Computed values

PtSSe on GaSe / HSE06 with r2SCAN's spin-orbit shift / calculated band gap of the bottom layer: 2.98 eV / calculated band gap of the top layer: 2.11 eV
Fm-3m CaF2(111) on P41212 SiO2(101) / r2SCAN+rVV10 / shortest distance across the interface: 1.59 angstrom / dipole-induced potential shift at the interface: -2.44 eV
ZrNI on SnS / r2SCAN+rVV10 with HSE06 band edges (remark: this method failed a lab check: barrier for holes) / Ev(bottom layer) - Ev(top layer): 0.342 eV
cubic CoSi2(111)/hexagonal BN(0001) stack / r2SCAN+rVV10 (remark: this method failed a lab check: work of separation) / work of separation: 0.372 J/m²
hexagonal TaS2(0001)/C15 PrMg2(111) stack / r2SCAN+rVV10 / work of separation: 2.38 J/m² / shortest distance across the interface: 2.46 angstrom / work function of the film minus that of the substrate: 2.94 eV
monoclinic NbSe3(001)/rhombohedral RbNdS2(0001) Schottky contact, fit 2 / r2SCAN+rVV10 with HSE06 band edges (remark: this method failed a lab check: a barrier's change between two metals on one substrate; 4f levels left out) / φBn: 2.79 eV / φBp: 0.282 eV
α-Ta(110)/hexagonal Dy(10-11) stack / r2SCAN+rVV10 / work of separation: 3.07 J/m² / shortest distance across the interface: 3.00 angstrom / work function of the film minus that of the substrate: 1.67 eV
Fm-3m Cs2GeF6(111) on 6H SiC(0001)A, fit 2 / r2SCAN+rVV10 / work of separation: 0.798 J/m² / shortest distance across the interface: 2.39 angstrom / dipole-induced potential shift at the interface: -1.98 eV
orthorhombic PtSi(100)/stannite Cu2CdGeTe4(001) Schottky contact / r2SCAN+rVV10 with HSE06 band edges (remark: this method failed a lab check: a barrier's change between two metals on one substrate) / φBn: 0.296 eV / φBp: 0.229 eV
P-31m Ta2N(0001) on Pm-3m LuMg(111) / r2SCAN+rVV10 / work of separation: 3.35 J/m² / shortest distance across the interface: 2.15 angstrom / work function of the film minus that of the substrate: 1.89 eV
bcc Mo(110)/hexagonal NaO(10-10) stack / r2SCAN+rVV10 (remark: this method failed a lab check: work of separation) / work of separation: 3.84 J/m²
MoTe2/SnS2 vdW heterojunction / r2SCAN+rVV10 with HSE06 band edges (remark: unreliable, as it has next to no gap) / Ec(top layer) - Ec(bottom layer): 1.16 eV